DFT results

Formula & Space group & Case & Method & Remark & Result \\
\hline
BaPt2As & I-42d & at 0.5 gigapascals & DFT (LDA) & doubtful & near-Fermi-level density of states (DOS, window half-width ≈ 0.2 eV) 0.320 states/eV per atom \\
MgYAuGa & F-43m & - & BEEF-vdW & without LO-TO splitting & maximum zone-center phonon frequency (no LO-TO splitting) 205 cm-1 \\
ordered Ga0.5Al0.5N & P-4m2 & at 2.5 gigapascals & hybrid DFT (HSE06) & - & theoretical VBM–CBM gap 4.2 eV \\
YLuCo2C2 & Fmmm & - & PBEsol+DMFT & - & maximum long-time d-shell magnetic moment in the paramagnetic phase 0.651 μ_B; maximum instantaneous local moment of a d shell 1.538 μ_B; QP mass enhancement 2.126 \\
Al4P2AsSb & Amm2 & - & N12 & - & B0 76 GPa \\
YBr3 & C2/m & - & HSE06+D3 & - & largest normal-mode wavenumber at the simulation cell's Brillouin-zone center 222.0 cm-1 \\
Ge4SF6 & R3 & at 1.5 gigapascals & PBEsol+D3(BJ) & - & theoretical min. direct gap 2.940 eV \\
IrSb & P63/mmc & +3.6% uniaxial strain along [1-100] & MACE-MPA-0 (machine-learned potential) & - & V/N 20 Å3/atom \\
Ga3AlSb3N & Pmm2 & - & hybrid DFT (HSE06) & - & V/N 23 Å3/atom \\
ordered Ta0.5Nb0.5Zn & P4/mmm & - & DFT (r2SCAN) & - & near-Fermi-level density of states (DOS, window half-width ≈ 0.2 eV) 0.403 states/eV per atom; Drude ħω_p (rms average over x, y and z) 5.632 eV; ab-plane unscreened plasma frequency 6.452 eV; c-axis Drude plasma frequency 3.451 eV; direction-averaged ρλ 11.13 10⁻¹⁶ Ω m²; basal-plane ρλ 8.676 10⁻¹⁶ Ω m² \\
Nb2VAu9 & P-3m1 & - & DFT (r2SCAN) & doubtful: two programs disagree under PBEsol & near-Fermi-level density of states (DOS, window half-width ≈ 0.4 eV) 0.800 states/eV per atom \\
WMo2 & Fd-3m & - & SevenNet-l3i5 (machine-learned potential) & - & lowest q = 0 optical phonon frequency ν_opt (minus sign if imaginary) 88.16 cm-1 \\
CsLiOsO4 & I-4 & - & MACE-MPA-0 (machine-learned potential) & without LO-TO splitting & maximum zone-center phonon frequency (no LO-TO splitting) 868 cm-1 \\
Zr4CN3 & P-3m1 & - & DFT-PBEsol & - & B0 253 GPa \\
PdPt5Ag2 & Immm & - & r2SCAN+D3(BJ)-ATM & - & ΔEf 0.0 eV per atom \\
Ti4N3 & Cmmm & ε_[010] = -2.25%, uniaxial & MS-PBEl & - & near-Fermi-level density of states (DOS, window half-width ≈ 0.2 eV) 0.475 states/eV per atom \\